Calculated properties

## Li₂Sr₂Nb₃O₁₀ (I4/mmm, no. 139)
r²SCAN results
net magnetic moment: 0.00 μB per atom

## Ca₂Cu₇Al₃ (P2/m, no. 10)
r²SCAN results
net magnetic moment: 0.00 μB per atom

## CaAl₂Se₂S₂ (Ama2, no. 40)
r²SCAN results
net magnetic moment: 0.00 μB per atom

## titanyl sulfate (TiO(SO₄)) (P2₁2₁2₁, no. 19)
r²SCAN results
net magnetic moment: 0.00 μB per atom

## Sr₂OTe (P4/nmm, no. 129)
r²SCAN results
net magnetic moment: 0.00 μB per atom

## Ba3AlP3 (Cmce)
r²SCAN results
net magnetic moment: 0.00 μB per atom

## In₂AlSb₃ (Imm2, no. 44)
r²SCAN+rVV10 results
net magnetic moment: 0.00 μB per atom

## LuInF₆ (Fm3̄m, no. 225)
r²SCAN0 results
net magnetic moment: 0.00 μB per atom

## Hf5CuSn3 (P63/mcm)
r²SCAN results
net magnetic moment: 0.00 μB per atom

## Mg₂CdO₃ (P3̄m1, no. 164)
HSE06 results
net magnetic moment: 0.00 μB per atom

## NiPd₄ (I4/mmm, no. 139)
r²SCAN results
remark: the magnetic order is undecided
net magnetic moment: 0.43 μB per atom

## CaV3O7 (Pnma)
r²SCAN results
net magnetic moment: 0.00 μB per atom

## BaSI (C2/m, no. 12)
r²SCAN+rVV10 results
net magnetic moment: 0.00 μB per atom

## Cu2VO5 (Pnnm)
HSE06 results
remark: the magnetic order is undecided
net magnetic moment: 0.00 μB per atom

## BiIn₃Te₂ (I4/mmm, no. 139)
r²SCAN+rVV10 results
net magnetic moment: 0.00 μB per atom

## cubic Laves phase ThMg₂
r²SCAN results
net magnetic moment: 0.00 μB per atom